O vacancy near the interface between monoclinic HfO2(001) and amorphous SiO2, HfO2 on top, 6.0 Å into the amorphous SiO2 from interface 1, total charge 0, reaction: Si-Si + a free H atom → Si• + H-Si, or a bridge of H by RPBE (remark: one path at one site in one model; not checked against measurements) => energy of the initial state relative to the neutral site alone and a free H atom 0.14 eV, energy of the transition state relative to the neutral site alone and a free H atom 0.28 eV, energy of the final state relative to the neutral site alone and a free H atom -0.64 eV
oxygen vacancy (V_O) close to the interface between amorphous SiO2 and amorphous InGaZnO4, 5.9 Å into the amorphous SiO2 from interface 2, total charge 0, reaction: Si-Si + a free H atom → Si• + H-Si, or a bridge of H by LC-ωPBE (remark: one path at one site in one model; not checked against measurements) => energy of the initial state relative to the neutral site alone and a free H atom 0.04 eV, energy of the transition state relative to the neutral site alone and a free H atom 0.13 eV
vacant O site near the junction of Si4O5N2 with the (001) surface of Si, 4.7 Å into the amorphous Si4O5N2 from interface 1, total charge 0, reaction: among the atoms of Si-Si + a free H atom, a step that forms Si-H by LC-ωPBE (remark: one path at one site in one model; the start was held apart, and is no minimum; not checked against measurements) => energy of the initial state relative to the neutral site alone and a free H atom 0.06 eV